Computed values

Compound, Symmetry, System, Theory, Remark, Result
ordered In0.5Al0.25Ga0.25S, Cm, +1% (010) biaxial strain, DFT-PBEsol, -, min. optical phonon freq. at Γ (imag. as negative) 22.64 cm⁻¹; average ε∞ 9.124; long-wavelength index of refraction (isotropic average) 3.021
bcc W, -, [110] axis strained uniaxially by +1.5%, DFT-HSE06, -, DOS within ~0.2 eV of EF 0.301 states/eV per atom; ⟨vF⟩ 9.930 10⁵ m/s
Cu6 Ta1 V1 Zn4, I4/mmm, -, HISS, doubtful: it relaxed to a cell whose proportions differ from the given one's by over 8%, V/N 13.1 Å3/atom
Al2 Se4 Zn1, I-42m, -1% (110) biaxial strain, HISS, -, min. optical phonon freq. at Γ (imag. as negative) 94.64 cm⁻¹
Zn2Hg2SeS3, P1, on the lattice of Zn2Cd2SeS3, DFT-PBEsol, without LO-TO splitting, top zone-centre optical mode 329 cm⁻¹
zinc blende Sn0.5Si0.5, -, -, DFT-PBEsol, -, average lattice thermal conductivity at 300 K 66.91 W/(m·K); direction-averaged lattice contribution to the thermal conductivity at 300 K with every element isotopically pure 80.71 W/(m·K)
Ba2 O5 Tl2, Ima2, +2.4% (001) biaxial strain, N12, -, strain energy Es 7.764 meV/atom; mean biaxial stress (tension positive) 3.020 GPa
As2 Bi1 In4 N1, P3m1, -, DFT-r2SCAN, -, V/N 27.1 Å3/atom
Sn2S3Te, C2/m, -, HSE06+D3(BJ), -, V/N 24.5 Å3/atom
zircon-type ScPO4, I4_1/amd, -, HSE06+BSE, -, Eb^exc of the direct-exciton ground state 1.093 eV; energy of the lowest optically active exciton 5.939 eV; index of refraction at 589 nm (excitons included) 1.936
Ca1 Li1 Ni2 Zn2, P-3m1, -, MACE-MPA-0 (machine-learned potential), -, min. optical phonon freq. at Γ (imag. as negative) 60.39 cm⁻¹
Cd5SSeTe3, R3m, -, DFT-PBEsol, doubtful: the gap is so narrow that the bands may be crossed or inverted, calculated minimum direct band gap 0.120 eV
Co3 Cu1 Nb1 Ta1, R3m, -1.5% (0001) biaxial strain, PET-OMat-S (machine-learned potential), -, V/N 12.7 Å3/atom
Bi2 Ge1 Mg1, I-42d, -, r²SCAN+D3(BJ)-ATM, -, formation enthalpy 0.06 eV per atom
As2 B3 Sb1, Imm2, -, r²SCANh, -, calculated electronic band gap 1.49 eV
Cl6 Cs1 Li4 Rb1, C2/m, -, DFT-PBEsol, -, min. optical phonon freq. at Γ (imag. as negative) 36.95 cm⁻¹; average ε∞ 2.769; long-wavelength index of refraction (isotropic average) 1.664
Co1 Ni5, Cmmm, -, PBEsol+DMFT, -, calculated electronic band gap 0.00 eV
Hg1 K2 Se1, Fm-3m, -, DFT-PBEsol, -, εs 18.9
Al4PAs3, Amm2, -, DFT-PBEsol, -, compression modulus 76 GPa
Nb1 Ni2 Si3, P-4m2, -, HISS, -, V/N 13.9 Å3/atom
Mo1 Si4 Ti2 V1, Pmm2, -, DFT-HSE06, -, calculated electronic band gap 0.00 eV
As2 Bi1 Ga4 P1, I-4, -, DFT-PBEsol, -, compression modulus 63 GPa
Al3 As2 Ga2 In1 P4, C2, -, DFT-PBEsol, -, average ε∞ 10.10; long-wavelength index of refraction (isotropic average) 3.177
ordered CuIn0.5Ga0.5O2, P2/m, -, vdW-DF-C09, -, conduction-band effective mass 0.43 m_e